Computed values

monoclinic Au2SrBa4S7O (Cm, No. 8), -1.5% biaxial strain parallel to (100) by DFT-r2SCAN (remark: without LO-TO splitting) → highest-frequency Γ mode without LO–TO splitting 464 1/cm
monoclinic ZnNa2GeS3Te (Cm, No. 8) by DFT-r2SCAN (remark: without LO-TO splitting) → highest-frequency Γ mode without LO–TO splitting 381 1/cm
tetragonal BaKOH (P4/nmm, No. 129) by SevenNet-l3i5 (machine-learned potential) (remark: without LO-TO splitting) → highest-frequency Γ mode without LO–TO splitting 733 1/cm
monoclinic Ga2AlLa3Ba3Si3 (C2, No. 5), in the unit cell of Ca3La3AlGa2Si3 by PET-OMat-S (machine-learned potential) (remark: without LO-TO splitting) → highest-frequency Γ mode without LO–TO splitting 362 1/cm
cubic Cu3Pt (Pm-3m, No. 221) by DFT-r2SCAN (remark: without LO-TO splitting) → highest-frequency Γ mode without LO–TO splitting 234 1/cm
tetragonal PbCd4S5 (I4/mmm, No. 139) by DFT-PBEsol (remark: without LO-TO splitting) → highest-frequency Γ mode without LO–TO splitting 275 1/cm
cubic Ru2Si (Fm-3m, No. 225), at a pressure of 4 GPa by DFT-r2SCAN (remark: without LO-TO splitting) → highest-frequency Γ mode without LO–TO splitting 413 1/cm
B3 AlP, under uniaxial strain of +3.6% in the [111] direction by DFT-r2SCAN (remark: without LO-TO splitting) → highest-frequency Γ mode without LO–TO splitting 433 1/cm [lab value: unstrained AlP (zincblende, F-43m): zone-centre TO phonon 54.5 meV]